BEEF-vdW gives the point defect Ta_Ca in CaMgSn₆ (P4/mmm, No. 123) (1-in-4 replacement) (remark: doubtful: it includes the strain energy of another functional's geometry) a substitution energy of 2.88 eV. GAM predicts that the point defect Ga_Co in hexagonal MnCoGe (P6₃/mmc, No. 194) (1-in-12 replacement) (remark: doubtful: it includes the strain energy of another functional's geometry) has a substitution energy of 0.99 eV. optB88-vdW gives Cs₂BaZnCdS₄ (Cm, No. 8) an energy of mixing from Cs2BaZn2S4 and Cs2BaCd2S4 in the C2/m structure of 7.797 meV/atom. DFT (LDA) gives a free-standing 2D crystal of ordered In₀.₅Ga₀.₅Se (P3m1, No. 156) (1-layer) (remark: doubtful) an ionization potential of 6.01 eV. HSE12s predicts that Sn substituting for Pb in Na2PbI4 (Cmmm) (25% Sn) has a calculated widest gap near the Fermi level of 3.097 eV and a calculated gap between filled and empty levels of 3.097 eV. DFT-r2SCAN predicts that the neutral point defect V_Y (site 2 of 3) in Y₅HfN₆ (C2/m, No. 12) (supercell of 36 atoms) has a mean outward shift of the defect site's first shell of neighbours of 0.158 Å and a largest shift of a host atom of 0.184 Å. DFT-r2SCAN gives PtNi₃Si₄ (P2₁/m, No. 11) a density of states within about 0.4 eV of the Fermi level of 0.271 states/eV per atom. HISS gives W substituting for Zn in ilmenite-type ZnGeO3 (R-3) (1 in 8) (remark: doubtful: the moment doesn't fit the electron count, so bands are partly filled on this k-mesh) a calculated widest gap near the Fermi level of 3.229 eV, a calculated gap between filled and empty levels of 0.000 eV, a net spin moment of the cell of 3 μB and a largest spin moment on one atom of 1.760 μB. MACE-MPA-0 (machine-learned potential) predicts that Sn₂Ge₃Se₂Te₃ (R3m, No. 160) has a shear modulus (Hill average) of 10.13 GPa, a Young's modulus (Hill average) of 26.84 GPa, an elastic constant C11 of 63.99 GPa, an elastic constant C12 of 20.91 GPa, an elastic constant C13 of 18.98 GPa and an elastic constant C33 of 21.72 GPa. DFT-r2SCAN predicts that a neutral Te vacancy (site 2 of 2) in Cd5STe4 (I-4m2) (30-atom cell, from the pure elements) has a formation energy of 2.89 eV. DFT-HSE06 gives the (110) face of Pb₅SSe₂Te₂ (I4mm, No. 107) (film 8.8 angstroms in thickness) an ionization potential of 4.92 eV. DFT-r2SCAN predicts that Cd substituting for Pd (11-fold site) in ZrPd6Si4 (P-6m2) (1 in 36) (remark: doubtful) has a substitution energy of 1.97 eV.